{"formula": "triclinic C14H15BrO4S", "sg": "P-1, #2", "xc": "r2SCAN+rVV10", "splitting of the top two valence bands [eV]": 0.12}